First-principles data

With DFT (r2SCAN), we obtain for the Cl_O defect in a-In-Ga-Zn-O with a cation ratio of In:Ga:Zn = 2:1:2 (mean value over the sites) (remark: a learned potential made the glass; not checked against measurements; some of the neutral vacancies are shallow in r2SCAN, and may ionise in a larger cell) a Fermi level, counted upwards from the conduction band minimum, at which the ion takes two electrons and parts into a neutral O vacancy and a distant ion (charge +1) of 0.73 eV. Calculations on K migration by the interstitial mechanism in wurtzite BeO (space group P63mc) (path: the lowest for long-range travel within one plane, charge +1) with hybrid DFT (HSE06) (remark: not checked against measurements) yield a lowest eigenvalue of the saddle-point elastic dipole tensor relative to the orientation-averaged ground state (positive for lattice expansion) of -10.3 eV, an intermediate principal value of the saddle-point elastic dipole tensor relative to the orientation-averaged ground state (positive = expansive) of -7.5 eV and a ΔP_max, largest principal elastic dipole of the transition state after subtracting the orientation-averaged ground-state dipole (positive for dilatation of the crystal) of 18.5 eV. With HSE06 on r2SCAN geometries, we obtain for an In atom (bonded to 6 O; 2.72 Å from the defect) at interstitial H (charge -1; as a hydroxyl; nearest metals In at 2.5 Å, In at 2.7 Å, In at 2.9 Å, In at 2.9 Å and In at 3.1 Å) in amorphous In2O3 (remark: such values missed their lab check, which had only other elements; a learned potential made the glass; the structure isn't a minimum in HSE06; it may ionize in a larger cell; metals trap two of the electrons, and in HSE06 such forms are almost never as stable as charge +1) a ¹¹⁵In nuclear quadrupole coupling constant (C_Q) of -220 MHz. Calculations on an O atom (bonded to 3 In; 3.69 Å from the defect) at an O vacancy holding one H (charge +1; as H on metal; the missing O was bonded to 3 In and 1 Zn; nearest metals In at 2.1 Å, In at 2.2 Å, Zn at 2.2 Å, In at 2.4 Å and Ga at 2.9 Å) in amorphous mixed oxide of indium, gallium and zinc in the atomic proportions 3:1:1 with DFT (r2SCAN) (remark: not checked against measurements; a learned potential made the glass; without the cell's charged background, about 0.2 eV higher per unit of positive charge; with the core hole its sign may differ) yield an initial-state O 1s binding energy relative to the average for oxygen in the defect-free film of -0.04 eV and an O 1s BE shift (initial state only, same atom, defective minus pristine) of 0.04 eV. Calculations on an ordered monolayer of the silanetriol C11H27NO3Si (O-H* + R-Si(OH)3 → O-Si(OH)2R* + H2O, R = 11-aminoundecyl) on 4H-polytype SiC(0001) with every topmost Si atom bearing one OH (1-molecule cell, 4.07 molecules/nm²) with rev-vdW-DF2 (remark: this kind of calculation missed its lab check; on the hexagonally stacked one of this polytype's two terraces; such tilts were far too large; the silanes aren't cross-linked) yield a chain tilt with respect to the substrate normal of 43 deg. With optB86b-vdW on r2SCAN geometries, we obtain for a vanadium interstitial in niobium disilicide (space group P6222) (remark: not checked against measurements) a solution energy of V relative to bulk V of 3.21 eV. With hybrid DFT (HSE06), we obtain for Hf migration by the vacancy mechanism in BN (space group F-43m) (path: the lowest for long-range travel, on B's site, paired with a vacancy of B, charge -2) (remark: not checked against measurements) a migration barrier E_m of 5.22 eV, a migration volume (positive if pressure raises the barrier) of 1.0 Å^3, a lowest slope of migration energy vs. tensile biaxial strain in the (001) plane among hop orientations of -159 meV/%, a strain derivative of the migration barrier for biaxial strain in the (001) plane (tensile positive), maximum over orientations of 188 meV/%, a lowest (signed) strain coefficient of the migration energy among orientations, under uniaxial tension along [110] of -236 meV/% and a max. dE_m/dε over orientations (uniaxial stress ∥ [110], tensile ε > 0) of 225 meV/%. With PBEsol on HSE06 geometries, we obtain for Cl_O in cubic yttrium(III) oxide (charge 0, spin 1/2, about C1 symmetry, nucleus: Y with 6 O at 2.23 to 2.37 Å, 3.54 Å from the atom with the most spin) (remark: hardly checked against measurements for such a metal; the orbital term is left out, and may be large; the isotropic part lacks core polarization) a ⁸⁹Y isotropic hyperfine coupling constant of -26.2 MHz and an axial component b of the ⁸⁹Y hyperfine tensor (where A∥ = a + 2b) of -2.95 MHz. Calculations on the reaction Mo((CH3)3CN)2(N(CH3)2)2* → Mo(CH3C(CH2)(CH3)N)((CH3)3CN)(N(CH3)2)2* + H* on Si-terminated tetragonal MoSi2(112) precovered with 2.4 N(CH3)2 per nm² (1.65 nm² of surface per periodic cell) with rev-vdW-DF2 (remark: this method missed its lab check on clean surfaces' barriers; the layer rearranges into a higher form than its reference, and a lower one may exist) yield an activation barrier relative to the adsorbed reactant of 1.77 eV and a saddle-point energy with respect to the gaseous reactant of -0.41 eV. With DFT (r2SCAN), we obtain for an added Ir atom in a-Nb2O5 (charge: +1, configurational average over supercells) (remark: a learned potential made the glass) a Q_Bader(Ir) at the initial minimum of the migration path of 0.77 e, a total magnetic moment in the initial state of migration of 0.0 μB, a nearest-neighbor distance of Ir in the initial state of migration of 2.01 Å and a glass strain energy at the initial minimum of the migration path of 2.53 eV. Calculations on H interstitial in the interfacial region of HfO2 on Ga-terminated (001) GaAs (0.1 Å into the GaAs from interface 2, the lower cation-terminated (001) face of GaAs against HfO2, bonded to 1 O at charge +1, bonded to 1 Ga + 1 Hf at charge -1) with HISS (remark: one site in one model; shallow levels aren't counted) yield an energetically favoured charge state with E_F at the top of the GaAs valence band of 1 e and a thermodynamically stable charge state at E_F = E_CBM in GaAs of -1 e. With ωB97M-V/SMD//B3LYP-D4 with no outer waters, we obtain for aqueous [Pt(C2H8N2)(OH)(H2O)]⁺ (square planar, singlet, ligand bound by 2 amine N; ligand, in any protonation state: ethylenediamine) a HOMO level of -9.067 eV, a lowest unoccupied MO energy (orbital may be spatially diffuse) of 0.680 eV, a ΔG_solv (implicit solvent) of -316.9 kJ mol⁻¹ and a μ (center-of-mass origin) of 9.81 D.